| compound | symmetry | case | functional | remark | result |
|---|---|---|---|---|---|
| bare W(110) | - | reaction Mo(CO)6 → Mo(CO)5* + CO*, 1.13 nm² cell | rev-vdW-DF2//r²SCAN+rVV10 | not checked against measurements | reaction energy to the adsorbed products relative to the separated reactants (annealed surface) -5.41 eV |
| TiN(111) fully covered by NH groups sitting where the next N atoms would be | - | reaction N-H* + Ru(EtCp)2 → N-Ru(EtCp)* + EtCpH (Ru(EtCp)2 = bis(ethylcyclopentadienyl)ruthenium), 0.93 nm² slab cell, gas phase at 10 Pa | transition-state theory on r²SCAN+rVV10 | this method missed its lab check on sticking probabilities; a structure isn't fully relaxed; crowded by its periodic images; the path was followed in a higher electronic state | lg(r_net / s⁻¹) per site, competing pathways excluded, T = 150 °C -25.4; lg(r_net / s⁻¹) per site, competing pathways excluded, T = 250 °C -20.5; lg(r_net / s⁻¹) per site, competing pathways excluded, T = 350 °C -17.2; lg(r_net / s⁻¹) per site, competing pathways excluded, T = 450 °C -14.7 |
| interstitial H in amorphous InGaZnO4 (cooled at 3 K/ps) | - | 168-atom sample no. 8, Fermi level at the conduction band minimum, against ½H2 | DD-PBE0 | a learned potential made the glass; not checked against measurements; includes a lasting rearrangement of the glass | defect formation energy at the lowest-energy site (q = -1, OH beside two trapped electrons) 0.20 eV |
| (2×1)-reconstructed Si(100) surface with one Si–OH and one Si–H per dimer, all Si–OH on the same side of the row | - | O atom (in ClMoO2; bonded to Mo; one of 2 alike) of the adsorbed product of the step O-H* + MoO2Cl2 → O-MoO2Cl* + HCl, θ = 0.85 nm⁻² | r²SCAN+rVV10 | the product may have lower forms | interatomic distance between bonded O and Mo atoms 1.68 Å; height z (z = 0 at the top heavy atom of the adsorbate-free surface) 1.6 Å |
| F_O in the TiN(001)/a-Ta2O5/TiN(001) stack | - | 2.0 Å from the outermost atomic plane of the electrode at interface 1, coordinated by 2 Ta and 1 Ti, 8.6×10¹³ cm⁻² | GGA-PBEsol | one site in one model; includes another atom's leaving its site; includes a wider rearrangement of the stack; not checked against measurements | formation energy at the Fermi energy of the electrode, using F2 and O2 molecules as chemical potential references 0.60 eV |
| bare Ru(0001) | - | reaction Hf(NMe2)4 → Hf(NMe2)3* + NMe2* (Hf(NMe2)4 = tetrakis(dimethylamido)hafnium) at a full inhibitor layer of butanethiol (bound by BuSH → C4H9S* + ½ H2; 5.7 per nm²), less one molecule per cell,, 1.57 nm² cell, gas at 10 Pa | transition-state theory on r²SCAN+rVV10 | not checked against measurements; from a constrained structure, not a true saddle; with estimated vibrations | log10(ν / s⁻¹) of the reaction out of the adsorbed state at 250 °C 8.6; log k (base 10, k in s⁻¹) for the surface reaction from the adsorbed state at 250 °C -39.5 |
| α-quartz SiO2 | - | hydrogen–germanium complex (H_i–Ge_Si), charge +1, atom: O with 1 H at 1.00 Å, 1 Si at 1.73 Å and 1 Ge at 1.89 Å, 1.0 Å from the defect | r²SCAN ΔSCF | such values missed their lab check | E_B(O 1s) − E_B(O 1s, perfect crystal) 3.43 eV; O 1s initial-state CLS vs. defect-free bulk 3.63 eV; core-hole screening component of the oxygen 1s XPS chemical shift vs. the defect-free crystal -0.20 eV |
| the aqueous equilibrium [Al(NO3)(H2O)5]²⁺ ⇌ [Al(NO3)(OH)(H2O)4]⁺ + H⁺ | - | ligand, in any protonation state: nitrate | PBE0-D3(BJ)/SMD//B3LYP-D4 with no outer waters and a literature proton hydration energy | the same calculation in ωB97M-V/SMD missed its lab check; the method's mean absolute error on like measurements is 4.1 log units | negative base-10 logarithm of the acid dissociation constant at 25 °C 0.0 |
| monoclinic HfO2 | P2_1/c | hafnium self-interstitial (Hf_i), μ_tot(q = 0) = 0 μB, μ_tot(q = -1) = 1 μB | DD-r²SCAN | a lower electronic state was found; from an extrapolated curve; such values missed their lab check | lattice relaxation energy in charge state -1, starting from the relaxed structure of charge state 0 0.98 eV; Huang–Rhys factor in charge state -1, starting from the geometry of charge state 0 44 |
| polar o-phase of Hf0.5Zr0.5O2 (Pca2₁) | - | (111) layer under equibiaxial strain of -1%, one Hf16Zr16O64 special quasi-random cell, domain-wall-free switching with interchange of spacer and polar sublayers | r²SCAN+rVV10 | not checked against measurements | ferroelectric switching barrier 59.8 meV per formula unit; spontaneous polarization P_s (half the switched charge along c) 55.8 μC/cm2; out-of-plane spontaneous polarisation 32.9 μC/cm2 |
| the reaction AlBr* → Al* + Br* on Al-terminated γ-TiAl(110) | - | - | harmonic transition-state theory on RPBE//rev-vdW-DF2 | - | 200 °C forward rate constant, log10(k/s⁻¹) 2.0; 300 °C forward rate constant, log10(k/s⁻¹) 3.8; 400 °C forward rate constant, log10(k/s⁻¹) 5.1; log10(k_rev/s⁻¹) at 300 °C, per site at unit coverages 11.3; base-10 logarithm of the reactive sticking coefficient at 300 °C 0.0 |
| amorphous oxide with a metal composition of In:Ga:Zn = 1:1:4 | - | Zn atom (bonded to 4 O; 2.40 Å from the defect) at interstitial H (charge +1; as a hydroxyl; nearest metals Zn at 2.3 Å, Zn at 2.4 Å, Zn at 2.4 Å, In at 2.5 Å and Zn at 2.6 Å) | r²SCAN | not checked against measurements; a learned potential made the glass; includes a lasting rearrangement of the glass; without the cell's charged background, about 0.2 eV higher per unit of positive charge; with the core hole its sign may differ | Zn 1s binding energy shift without final-state effects, relative to the Zn average in the defect-free film 0.17 eV; defect-induced initial-state shift in the Zn 1s binding energy of the same atom 0.14 eV |
| CrB-type YSi | Cmcm | J ∥ [100] on (001), single crystal, Fuchs-Sondheimer-type diffuse surfaces with p = 0 | r²SCAN + a Boltzmann size-effect model | not checked against measurements; its bulk resistivity comes from a calculation that missed its lab check | resistivity of a 5 nm wide square wire at 295 K 223 uOhm cm; resistivity of a 10 nm wide square wire at 295 K 146 uOhm cm; resistivity of a 20 nm wide square wire at 295 K 108 uOhm cm |
| TiO2 (anatase) | - | single-domain (101) film, +2% epitaxial strain, C2/m phase, parent anatase axes, T = 0 K, fixed strain | DFT-LDA | the same calculation in r2SCAN+rVV10 missed its lab check | average static permittivity ⟨ε_s⟩ 52.7; static ε_r perpendicular to the film surface 42.3; static dielectric tensor component ε_aa 46.7; zero-frequency dielectric constant for E ∥ b 83.0; total (ionic + electronic) dielectric constant in the c direction 28.3 |
| Au | Fm-3m | unsupported (111) film with a thickness of 1.43 nm, made, number of atomic layers N = 6 | PBEsol on rescaled r²SCAN geometries | not checked against measurements | energy ΔE above the bulk crystalline phase (T = 0 K) 0.148 eV/atom; excess energy per unit nominal surface area at 0 K 0.99 J/m^2 |
| an isolated pair of neutral Al and Hg atoms | - | lowest electronic state found, head-on collision, by centre-of-mass energy | scalar-relativistic LDA | not checked against measurements | internuclear separation at closest approach for E = 1 eV 2.001 Å; internuclear separation at closest approach for E = 3 eV 1.839 Å; internuclear separation at closest approach for E = 10 eV 1.591 Å; internuclear separation at closest approach for E = 30 eV 1.333 Å; internuclear separation at closest approach for E = 100 eV 1.055 Å; internuclear separation at closest approach for E = 300 eV 0.812 Å |
| the gas-phase reaction WCl3(OiPr)3 → WCl2(OiPr)3 + Cl | - | - | PBE0-D3(BJ) | the functionals disagree widely | BDE_298 298.0 kJ mol⁻¹; ΔS(298 K, 1 bar) for the reaction 152 J/(mol K) |
| reaction SiBr2N(CH3)2* → SiBrN(CH3)2* + Br* on Si-terminated ZrSi2(021) (axes c < a < b) | - | - | harmonic transition-state theory on RPBE//rev-vdW-DF2 | no saddle, as the path falls straight to the products | 200 °C forward rate constant, log10(k/s⁻¹) 11.0; 300 °C forward rate constant, log10(k/s⁻¹) 11.3; 400 °C forward rate constant, log10(k/s⁻¹) 11.5; log10(k_rev/s⁻¹) at 300 °C, per site at unit coverages 4.1 |
| gaseous AlH(iBu) | - | name: hydrido(isobutyl)aluminium | ωB97X-D3(BJ) | - | zero-point energy E_ZP 3.459 eV |
| amorphous oxide with a metal composition of In:Ga:Zn = 5:1:3 | - | In atom (neighbours O at 2.10, 2.12, 2.13, 2.13 and 2.17 Å; nearest metal Zn at 2.94 Å; 2.32 Å from the defect) at an O vacancy (charge +2; the missing O was bonded to 2 In, 1 Ga and 1 Zn; nearest metals In at 2.3 Å, In at 2.3 Å, Zn at 2.5 Å, Ga at 2.9 Å and In at 3.3 Å) | HSE06 on r²SCAN geometries | such values missed their lab check, which had only other elements; a learned potential made the glass; the structure isn't a minimum in HSE06; includes a lasting rearrangement of the glass | quadrupole coupling constant C_Q of ¹¹⁵In 275 MHz; quadrupolar asymmetry parameter η_Q 0.32 |
| YF3 surface with (010) orientation | - | ligand transfer F* + SiCl4 → Cl* + SiFCl3, which hands Cl to a top Y atom (originally bonded to 8 F), cell area 1.66 nm² | rev-vdW-DF2//r²SCAN+rVV10 | r2SCAN+rVV10 missed its lab check on barriers | forward activation barrier starting from the adsorbed reactant 0.80 eV; apparent activation barrier relative to the separated reactants 0.40 eV; reverse activation energy from the adsorbed products 1.09 eV; overall barrier including desorption (largest rise from any state to a later one) 0.80 eV |
| complex of one oxygen vacancy and 2 fluorine atoms near the a-HfO2/a-In3GaZn2O8 interface | - | 0.0 Å from interface 2 on the amorphous HfO2 side | HSE | one site in one model | net spin moment of the cell at charge +2 0.00 μB |
| isolated neutral Be–Bi atom pair | - | lowest electronic state found, head-on collision, vs. center-of-mass energy | scalar-relativistic ωB97M-V | not checked against measurements | internuclear separation at closest approach for E = 300 eV 0.627 Å; internuclear separation at closest approach for E = 1000 eV 0.4104 Å; internuclear separation at closest approach for E = 3000 eV 0.2619 Å |
| [Cd(NH2OH)(H2O)5]²⁺ + NH2OH = [Cd(NH2OH)2(H2O)5]²⁺ (aqueous) | - | ligand, in any protonation state: hydroxylamine | ωB97M-V/C-PCM//B3LYP-D4 with no outer waters | the same calculation in ωB97M-V/SMD missed its lab check | base-10 logarithm of the binding constant K at 25 °C -0.3 |